Task: estimate the AMSET without the carriers' screening of phonons (r²SCAN's bands fitted to HSE06's, with spin-orbit coupling) result for Rb2Te3 [Pnma].
Answer: POP share of the total electron scattering rate at 600 K (pure crystal) 89 %, ratio of the maximum n-type power factor along the best axis to the worst-axis power factor at the same carrier concentration (AMSET, 600 K) 577.1, n-type PF_max at 600 K (AMSET, best axis) 28.6 μW/(cm K²), σ (AMSET, ne = 10¹⁹ cm⁻³, T = 600 K) 11 S/cm and electron mobility at n = 10¹⁹ cm⁻³ and 600 K (AMSET) 7 cm2/V·s